With r²SCAN, we obtain for the (130) surface of Ca8As2S5 (space group Cmc21) a surface energy of 0.55 J/m2.